tetragonal CuIn5Te8 (space group #81) was studied in MPB, on r2SCAN+rVV10 with the gap of HSE06, where its shortest wavelength with anomalous dispersion in a waveguide equals 1391 nm.

tetragonal Hf2Pd3Cu (space group #99) was studied in Eliashberg theory (on r2SCAN's linear response, with PBEsol's spin-orbit correction), where its Sommerfeld constant from r2SCAN with any spin-orbit coupling correction included equals 4.84 mJ/(mol K²), its anisotropic Eliashberg Tc with the r2SCAN functional (incl. SOC correction, if any) equals 0.0 K, its electron-phonon coupling constant λ equals 0.154, its isotropic Eliashberg T_c (r2SCAN, SOC-corrected where applicable) equals 0.0 K, its λ⟨ω²⟩ (r2SCAN, with any SOC correction) equals 31 meV² and its ω_ln equals 11.9 meV.

Within DFT-r2SCAN, ZrNb3 (space group Immm) is found to have a ΔE_f of 0.07 eV/atom.

cubic BaFeO3 (space group Pm-3m) was studied in r2SCAN+U, where its shear modulus μ equals 95 GPa and its Young's modulus E equals 235 GPa.